| crystal | space group | case | theory | remark | result |
|---|---|---|---|---|---|
| Os (osmium) | No. 194 | - | PBEsol on rescaled r²SCAN geometries | not checked against measurements | bulk ballistic G/A along [11-20] (T = 300 K) 1.19 ×10¹⁵ S/m² |
| TiSi₂ (titanium disilicide) | No. 70 | lattice parameters ordered a < b < c | PBEsol on rescaled r²SCAN geometries | not checked against measurements | bulk ballistic G/A along [010] (T = 300 K) 0.597 ×10¹⁵ S/m² |
| IrAl | Pm-3m | - | r2SCAN | not checked against measurements | bulk ballistic G/A along [10-1] (T = 300 K) 0.306 ×10¹⁵ S/m² |
| NbP (niobium phosphide) | No. 109 | - | PBEsol + non-self-consistent spin-orbit coupling on rescaled r²SCAN geometries | not checked against measurements | bulk ballistic G/A along [010] (T = 300 K) 0.0583 ×10¹⁵ S/m² |
| Mo | Im-3m | - | PBEsol on rescaled r²SCAN geometries | not checked against measurements | bulk ballistic G/A along [011] (T = 300 K) 1.23 ×10¹⁵ S/m² |
| Pt (platinum) | No. 225 | - | r²SCAN on rescaled PBEsol geometries | not checked against measurements | bulk ballistic G/A along [110] (T = 300 K) 2.03 ×10¹⁵ S/m² |
| PtAl | No. 198 | - | PBEsol + non-self-consistent spin-orbit coupling on rescaled r²SCAN geometries | not checked against measurements | bulk ballistic G/A along [111] (T = 300 K) 0.202 ×10¹⁵ S/m² |
| Rh | Fm-3m | - | PBEsol on rescaled r²SCAN geometries | not checked against measurements | bulk ballistic G/A along [011] (T = 300 K) 2.33 ×10¹⁵ S/m² |
| IrSi (iridium monosilicide) | No. 62 | - | r2SCAN | not checked against measurements | bulk ballistic G/A along [001] (T = 300 K) 0.318 ×10¹⁵ S/m² |
| RuSi | Pm-3m | - | PBEsol on rescaled r²SCAN geometries | not checked against measurements | bulk ballistic G/A along [10-1] (T = 300 K) 0.451 ×10¹⁵ S/m² |
| W (tungsten) | No. 229 | - | PBEsol + non-self-consistent spin-orbit coupling on rescaled r²SCAN geometries | not checked against measurements | bulk ballistic G/A along [10-1] (T = 300 K) 0.824 ×10¹⁵ S/m² |
| TaP (tantalum phosphide) | No. 109 | - | PBEsol + non-self-consistent spin-orbit coupling on rescaled r²SCAN geometries | not checked against measurements | bulk ballistic G/A along [010] (T = 300 K) 0.0357 ×10¹⁵ S/m² |
| WSi2 | I4/mmm | - | PBEsol on rescaled r²SCAN geometries | not checked against measurements | bulk ballistic G/A along [1-10] (T = 300 K) 0.138 ×10¹⁵ S/m² |
| Ag (silver) | No. 225 | - | RPBE on rescaled r²SCAN geometries | not checked against measurements | bulk ballistic G/A along [1-21] (T = 300 K) 0.829 ×10¹⁵ S/m² |
| NiAl (nickel monoaluminide) | No. 221 | - | RPBE on rescaled r²SCAN geometries | not checked against measurements | bulk ballistic G/A along [110] (T = 300 K) 0.997 ×10¹⁵ S/m² |
| Co (cobalt) | No. 225 | - | r²SCAN on rescaled PBEsol geometries | not checked against measurements | bulk ballistic G/A along [1-21] (T = 300 K) 1.27 ×10¹⁵ S/m² |
| Ru | P63/mmc | - | PBEsol + non-self-consistent spin-orbit coupling on rescaled r²SCAN geometries | not checked against measurements | bulk ballistic G/A along [11-20] (T = 300 K) 1.46 ×10¹⁵ S/m² |
| CoAl | Pm-3m | - | r²SCAN on rescaled PBEsol geometries | not checked against measurements | bulk ballistic G/A along [10-1] (T = 300 K) 0.379 ×10¹⁵ S/m² |
| CuAl2 | I4/mcm | - | RPBE on rescaled r²SCAN geometries | not checked against measurements | bulk ballistic G/A along [100] (T = 300 K) 0.943 ×10¹⁵ S/m² |
| Mo₃Al | No. 223 | - | PBEsol + non-self-consistent spin-orbit coupling on rescaled r²SCAN geometries | not checked against measurements | bulk ballistic G/A along [1-21] (T = 300 K) 0.503 ×10¹⁵ S/m² |
| TaAs (tantalum arsenide) | No. 109 | - | PBEsol on rescaled r²SCAN geometries | not checked against measurements | bulk ballistic G/A along [001] (T = 300 K) 0.0191 ×10¹⁵ S/m² |
| Cu (copper) | No. 225 | - | RPBE on rescaled r²SCAN geometries | not checked against measurements | bulk ballistic G/A along [011] (T = 300 K) 1.12 ×10¹⁵ S/m² |
| NbAs (niobium arsenide) | No. 109 | - | r2SCAN | not checked against measurements | bulk ballistic G/A along [11-1] (T = 300 K) 0.0297 ×10¹⁵ S/m² |
| WC | P-6m2 | - | RPBE on rescaled r²SCAN geometries | not checked against measurements | bulk ballistic G/A along [1-210] (T = 300 K) 0.275 ×10¹⁵ S/m² |
| TiSi (titanium monosilicide) | No. 62 | - | PBEsol on rescaled r²SCAN geometries | not checked against measurements | bulk ballistic G/A along [100] (T = 300 K) 0.254 ×10¹⁵ S/m² |
| MoP (molybdenum phosphide) | No. 187 | - | RPBE on rescaled r²SCAN geometries | not checked against measurements | bulk ballistic G/A along [2-1-10] (T = 300 K) 0.604 ×10¹⁵ S/m² |
| Mo2N | I41/amd | - | RPBE on rescaled r²SCAN geometries | not checked against measurements | bulk ballistic G/A along [001] (T = 300 K) 0.864 ×10¹⁵ S/m² |
| ZrN | Fm-3m | - | PBEsol on rescaled r²SCAN geometries | not checked against measurements | bulk ballistic G/A along [100] (T = 300 K) 1.06 ×10¹⁵ S/m² |
| NbSi₂ (niobium disilicide) | No. 180 | - | r2SCAN | not checked against measurements | bulk ballistic G/A along [11-20] (T = 300 K) 0.358 ×10¹⁵ S/m² |
| RhAl | Pm-3m | - | PBEsol + non-self-consistent spin-orbit coupling on rescaled r²SCAN geometries | not checked against measurements | bulk ballistic G/A along [100] (T = 300 K) 0.478 ×10¹⁵ S/m² |
| Al₃Sc (scandium trialuminide) | No. 221 | - | r2SCAN | not checked against measurements | bulk ballistic G/A along [100] (T = 300 K) 0.581 ×10¹⁵ S/m² |
| TaN (tantalum nitride) | No. 187 | - | r2SCAN | not checked against measurements | bulk ballistic G/A along [1-100] (T = 300 K) 0.0358 ×10¹⁵ S/m² |